DFT results

monoclinic zirconium(IV) oxide (space group P21/c, No. 14), vacancy–Ga complex (V_O–Ga_Zr), charge 0, spin 1/2, on the O site with 3 Zr at a mean 2.09 Å, about C1 symmetry, nucleus: Ga with 5 O at 1.91 to 2.10 Å, part of the defect, 4.29 Å from the atom with the most spin by DD-PBE0 on HSE06 geometries (remark: this charge is never the stable one; the isotropic part lacks core polarization) => ⁶⁹Ga isotropic hyperfine coupling 432 MHz, dipolar hyperfine coupling T(⁶⁹Ga) (A∥ = A_iso + 2T) 11.2 MHz
O vacancy with added H near the Al2O3/As-terminated In0.5Ga0.5As(001) interface, 5.2 Å into amorphous Al2O3 from interface 1, the upper As-terminated In0.5Ga0.5As(001) face against Al2O3 by DFT-HSE06 (remark: one site in one model; a lower structure may be missing; not checked against measurements) => binding energy with respect to free atomic hydrogen (positive if favorable) for a Fermi level at the In0.5Ga0.5As valence band edge 2.45 eV, E_b vs. free H atom (E_F = E_v + E_g/2 in In0.5Ga0.5As, > 0 if bound) 2.71 eV, binding energy relative to an isolated H atom with the Fermi level at the conduction band minimum of In0.5Ga0.5As (positive = bound) 2.97 eV